Simulation summary

formula, case, theory, remark, result
a-InGaZnO (In:Ga:Zn = 2:1:3), "O atom (bonded to 2 In, 1 Ga and 1 Zn; 3.06 Å from the defect) at an O vacancy (charge 0; the missing O was bonded to 2 In and 1 Zn; nearest metals In at 2.0 Å, Zn at 2.3 Å, In at 2.6 Å, Zn at 2.6 Å and In at 3.0 Å)", DFT (r2SCAN), not checked against measurements; a learned potential made the glass; it may ionize in a larger cell; with the core hole its sign may differ, initial-state O 1s binding-energy shift (relative to its element's mean in the defect-free film) 0.01 eV; initial-state O 1s binding-energy shift (relative to the same atom without the defect) -0.04 eV
Ga-Zn-O in the amorphous phase (Ga:Zn at. ratio 1:5), "O atom (bonded to 1 Ga and 2 Zn; 3.33 Å from the defect) at an O vacancy holding one H (charge +1; as H on metal; the missing O was bonded to 1 Ga and 2 Zn; nearest metals Ga at 1.7 Å, Zn at 1.9 Å, Zn at 2.1 Å, Ga at 3.2 Å and Zn at 3.2 Å)", DFT (r2SCAN), "not checked against measurements; a learned potential made the glass; without the cell's charged background, about 0.2 eV higher per unit of positive charge; with the core hole its sign may differ", initial-state O 1s binding-energy shift (relative to its element's mean in the defect-free film) 0.07 eV; initial-state O 1s binding-energy shift (relative to the same atom without the defect) 0.17 eV
amorphous Ga-Zn oxide (Ga:Zn = 2:1), "O atom (bonded to 2 Ga; to 3 Ga without the defect; 2.19 Å from the defect) at interstitial H (charge -1; as a hydroxyl; nearest metals Ga at 2.4 Å, Ga at 2.6 Å, Ga at 2.9 Å, Zn at 3.0 Å and Ga at 3.1 Å)", DFT (r2SCAN), "not checked against measurements; a learned potential made the glass; metals trap two of the electrons; without the cell's charged background, about 0.2 eV higher per unit of positive charge; with the core hole its sign may differ", initial-state O 1s binding-energy shift (relative to its element's mean in the defect-free film) -0.62 eV; initial-state O 1s binding-energy shift (relative to the same atom without the defect) -1.44 eV
a-InGaZnO (In:Ga:Zn = 2:3:1), "O atom (neighbours Ga at 1.85 Å (which has 4 O), Ga at 1.86 Å (4 O), Zn at 2.01 Å (4 O)), defect-free, melt-quenched sample 5", DFT (r2SCAN), not checked against measurements; a learned potential made the glass, initial-state O 1s binding-energy shift (relative to its element's mean in the defect-free film) -0.07 eV
a-InGaZnO (In:Ga:Zn = 10:1:1), "O atom (bonded to 3 In and 1 Zn; 2.65 Å from the defect) at an O vacancy holding one H (charge -1; as H on metal; the missing O was bonded to 3 In and 1 Zn; nearest metals In at 2.1 Å, In at 2.1 Å, Zn at 2.2 Å, In at 2.6 Å and Zn at 3.7 Å)", DFT (r2SCAN), "not checked against measurements; a learned potential made the glass; it may ionize in a larger cell; metals trap two of the electrons, and in HSE06 such forms are almost never as stable as charge +1; without the cell's charged background, about 0.2 eV higher per unit of positive charge; with the core hole its sign may differ", initial-state O 1s binding-energy shift (relative to its element's mean in the defect-free film) 0.11 eV; initial-state O 1s binding-energy shift (relative to the same atom without the defect) -0.39 eV
amorphous In-Zn oxide (In:Zn = 1:2), "O atom (bonded to 3 In and 1 Zn; 2.95 Å from the defect) at an O vacancy (charge 0; the missing O was bonded to 2 In and 2 Zn; nearest metals In at 1.8 Å, Zn at 1.8 Å, Zn at 2.5 Å, In at 2.7 Å and Zn at 3.1 Å)", DFT (r2SCAN), not checked against measurements; a learned potential made the glass; with the core hole its sign may differ, initial-state O 1s binding-energy shift (relative to its element's mean in the defect-free film) -0.11 eV; initial-state O 1s binding-energy shift (relative to the same atom without the defect) -0.10 eV
amorphous Ga-Zn oxide (Ga:Zn = 5:1), "O atom (bonded to 3 Ga; 3.20 Å from the defect) at an O vacancy (charge +2; the missing O was bonded to 3 Ga; nearest metals Ga at 1.6 Å, Ga at 2.2 Å, Ga at 2.6 Å, Ga at 3.3 Å and Ga at 3.4 Å)", DFT (r2SCAN), "not checked against measurements; a learned potential made the glass; includes a lasting rearrangement of the glass; without the cell's charged background, about 0.2 eV higher per unit of positive charge; with the core hole its sign may differ", initial-state O 1s binding-energy shift (relative to its element's mean in the defect-free film) 0.36 eV; initial-state O 1s binding-energy shift (relative to the same atom without the defect) -0.07 eV
In-Ga-O in the amorphous phase (In:Ga at. ratio 1:5), "O atom (bonded to 2 In and 1 Ga; 2.74 Å from the defect) at interstitial H (charge +1; as a hydroxyl; nearest metals Ga at 2.4 Å, Ga at 2.5 Å, Ga at 2.7 Å, Ga at 2.7 Å and In at 3.5 Å)", DFT (r2SCAN), "not checked against measurements; a learned potential made the glass; includes a lasting rearrangement of the glass; without the cell's charged background, about 0.2 eV higher per unit of positive charge; with the core hole its sign may differ", initial-state O 1s binding-energy shift (relative to its element's mean in the defect-free film) -0.11 eV; initial-state O 1s binding-energy shift (relative to the same atom without the defect) 0.03 eV
In-Zn-O in the amorphous phase (In:Zn at. ratio 1:5), "O atom (bonded to 1 In and 3 Zn; 3.51 Å from the defect) at an O vacancy (charge +2; the missing O was bonded to 4 Zn; nearest metals Zn at 2.1 Å, Zn at 2.4 Å, Zn at 2.5 Å, Zn at 3.1 Å and Zn at 3.2 Å)", DFT (r2SCAN), "not checked against measurements; a learned potential made the glass; includes a lasting rearrangement of the glass; without the cell's charged background, about 0.2 eV higher per unit of positive charge; with the core hole its sign may differ", initial-state O 1s binding-energy shift (relative to its element's mean in the defect-free film) 0.01 eV; initial-state O 1s binding-energy shift (relative to the same atom without the defect) -0.06 eV
a-InGaZnO (In:Ga:Zn = 3:2:1), "O atom (bonded to 1 In and 2 Zn; 3.78 Å from the defect) at interstitial H (charge +1; as a hydroxyl; nearest metals Ga at 2.4 Å, Zn at 2.4 Å, Zn at 2.6 Å, In at 2.6 Å and In at 2.7 Å)", DFT (r2SCAN), "not checked against measurements; a learned potential made the glass; without the cell's charged background, about 0.2 eV higher per unit of positive charge; with the core hole its sign may differ", initial-state O 1s binding-energy shift (relative to its element's mean in the defect-free film) -0.28 eV; initial-state O 1s binding-energy shift (relative to the same atom without the defect) 0.01 eV
a-InGaZnO (In:Ga:Zn = 1:2:1), "O atom (bonded to 3 Ga; to 2 Ga without the defect; 3.86 Å from the defect) at interstitial H (charge -1; as H on metal; nearest metals Ga at 1.7 Å, In at 2.1 Å, Zn at 3.5 Å, Ga at 3.6 Å and Ga at 3.8 Å)", DFT (r2SCAN), "not checked against measurements; a learned potential made the glass; usually not the lowest form at this charge; includes a lasting rearrangement of the glass; without the cell's charged background, about 0.2 eV higher per unit of positive charge; with the core hole its sign may differ", initial-state O 1s binding-energy shift (relative to its element's mean in the defect-free film) -0.46 eV; initial-state O 1s binding-energy shift (relative to the same atom without the defect) 0.46 eV
low-density a-InGaZnO₄ model with ρ = 5.24 g·cm⁻³, "O atom (bonded to 1 In, 1 Ga and 1 Zn; 2.32 Å from the defect) at an O vacancy with one H 2.1 Å away (charge -1; as H on metal; the missing O was bonded to 2 Ga and 1 Zn; the metals nearest to the vacant site are Ga at 1.4 Å, Ga at 1.4 Å, Zn at 1.9 Å, Ga at 3.8 Å and In at 3.8 Å)", DFT (r2SCAN), "not checked against measurements; a learned potential made the glass; metals trap two of the electrons, and in HSE06 such forms are almost never as stable as charge +1; without the cell's charged background, about 0.2 eV higher per unit of positive charge; with the core hole its sign may differ", initial-state O 1s binding-energy shift (relative to its element's mean in the defect-free film) 0.53 eV; initial-state O 1s binding-energy shift (relative to the same atom without the defect) -0.10 eV